{"formula": "gallium zinc oxide (amorphous, 2 Ga per 1 Zn)", "case": "O atom (bonded to 1 Ga and 2 Zn; 3.79 Å from the defect) at an O vacancy holding two H (charge +2; as one H on metal and a hydroxyl; the missing O was bonded to 3 Ga; nearest metals Ga at 1.6 Å, Ga at 2.0 Å, Ga at 2.3 Å, Zn at 3.1 Å and Ga at 3.2 Å)", "xc": "r²SCAN", "remark": "not checked against measurements; a learned potential made the glass; without the cell's charged background, about 0.2 eV higher per unit of positive charge; with the core hole its sign may differ", "initial-state O 1s binding-energy shift (relative to its element's mean in the defect-free film) [eV]": 0.05, "initial-state O 1s binding-energy shift (relative to the same atom without the defect) [eV]": 0.25}
{"formula": "α-cristobalite SiO2(101) terminated by 4.9 non-geminal single silanol groups per nm²", "case": "reaction O-H* + Mn(EtCp)2 → O-Mn(EtCp)* + EtCpH (first ligand exchange), surface supercell of 1.63 nm²", "xc": "r²SCAN+rVV10", "H-C distance at the transition state (a bond that the reaction forms) [Å]": 1.40, "Mn-O distance at the transition state (a bond that the reaction forms) [Å]": 2.12, "O-H distance at the transition state (a bond that the reaction breaks) [Å]": 1.26, "Mn-C distance at the transition state (a bond that the reaction breaks, shortest of 5) [Å]": 2.31, "Mn-C distance at the transition state (a bond that the reaction breaks, longest of 5) [Å]": 2.95, "lower bound on the transition state's imaginary frequency [cm-1]": 1113}